{"compound": "model 2 of the amorphous SiO₂/amorphous InGaZnO₄ heterostructure", "system": "In atom (bonded to 5 O at 2.12 to 2.19 Å and 1 F at 2.36 Å; bonded to the added F; 1.8 Å into the amorphous InGaZnO4 from the interface) at an O vacancy with added 2 F (charge 0; 1.5 Å into the amorphous InGaZnO4 from the interface) in a stack", "method": "HSE06", "remark": "one small model of the interface; includes a wider rearrangement of the stack", "ground-state IAO charge of In [e]": 1.29}
{"compound": "amorphous InGaZnO₄ capped with amorphous Al₂O₃", "system": "In atom (bonded to 6 O at 2.08 to 2.42 Å; 3.3 Å from the defect's centre; 4.4 Å into the amorphous InGaZnO4 from the interface) at a Ga vacancy with added 2 H (charge -1; 2.0 Å into the amorphous InGaZnO4 from the interface) in a stack", "method": "HSE06", "remark": "one small model of the interface; includes a wider rearrangement of the stack; a lower structure may be missing", "ground-state IAO charge of In [e]": 1.18}